harmonic transition-state theory on RPBE//rev-vdW-DF2 run on the reaction CH3CH2OH* → CH2CH2OH* + H* on Mo(110) precovered with 5.3 I per nm², 1.12 nm² cell (remark: the barrier may be too high, as the path starts above the reactants' lowest state) finished: log10(k_rev/s⁻¹) at 300 °C, per site at unit coverages = 3.7, log10 of the reactive sticking probability at 300 °C, assuming no blocking by the layer = -20.7
harmonic transition-state theory on optB88-vdW//rev-vdW-DF2 run on CO2(ads) → CO(ads) + O(ads) on Ru(10-15) at an O precoverage of 8.9 nm⁻², surface cell area 1.35 nm² (remark: the same calculation in rev-vdW-DF2 missed its lab check on clean surfaces' barriers; the layer rearranges into a higher form than its reference, and a lower one may exist; the barrier may be too high, as the path starts above the reactants' lowest state; the search may have missed a lower arrangement of the layer) finished: log10(k_rev/s⁻¹) at 300 °C, per site at unit coverages = 5.2
harmonic transition-state theory on optB88-vdW//rev-vdW-DF2 run on the reaction Co(CO)(NO)* → Co(NO)* + CO* on Al/Co-terminated CoAl(110) precovered with 11.0 O per nm², 0.91 nm² cell (remark: the same calculation in rev-vdW-DF2 missed its lab check on clean surfaces' barriers; the surface itself rearranges; the layer rearranges into a higher form than its reference, and a lower one may exist; the program warned about an electronic state) finished: log10(k_rev/s⁻¹) at 300 °C, per site at unit coverages = 3.7
harmonic transition-state theory on optB88-vdW//rev-vdW-DF2 run on reaction Ir(EtCp)(cod)* + O* → Ir(cyclo[CH2CH2CHCHCH2CHCHCH])(EtCp)* + OH* on Ir(100), cod: 1,5-cyclooctadiene (remark: the same calculation in rev-vdW-DF2 missed its lab check on barriers; an adsorbate's ring lies on the surface, and has nearly left its metal) finished: log10(k_rev/s⁻¹) at 300 °C, per site at unit coverages = -20.0
harmonic transition-state theory on RPBE//rev-vdW-DF2 run on dissociation of adsorbed HCOOH into adsorbed CHOH and O on Cl-precovered Rh(211) (5.6 Cl atoms per nm²), surface cell area 1.07 nm² (remark: the barrier may be too high, as the path starts above the reactants' lowest state) finished: log10(k_rev/s⁻¹) at 300 °C, per site at unit coverages = 6.4, log10 of the reactive sticking probability at 300 °C, assuming no blocking by the layer = -24.6
harmonic transition-state theory on RPBE//rev-vdW-DF2 run on SiH4* → SiH3* + H* elementary reaction on Si-terminated IrSi ((011) facet, axes b < a < c) with an Si precoverage of 7.6 per nm², surface cell area 1.57 nm² finished: log10(k_rev/s⁻¹) at 300 °C, per site at unit coverages = 1.9, log10 of the reactive sticking coefficient at 300 °C = -6.8
harmonic transition-state theory on r2SCAN+rVV10//rev-vdW-DF2 run on elementary step Si3H8(ads) + F(ads) → SiH3SiH2SiH2(ads) + HF(ads) on tetragonal MoSi2(110) (Mo/Si termination) (remark: the same calculation in rev-vdW-DF2 missed its lab check on barriers; a bond is so stretched that an adsorbate may be little more than its pieces) finished: log10(k_rev/s⁻¹) at 300 °C, per site at unit coverages = 7.5
harmonic transition-state theory on r2SCAN+rVV10//rev-vdW-DF2 run on reaction Hf(CH3)2Cp2* → Hf(cyclo[CCHCHCHCH])(CH3)2(Cp)* + H* on Si-terminated HfSi(210) (axes b < c < a) (remark: the same calculation in rev-vdW-DF2 missed its lab check on barriers; an adsorbate's ring lies on the surface, and has nearly left its metal) finished: log10(k_rev/s⁻¹) at 300 °C, per site at unit coverages = 1.4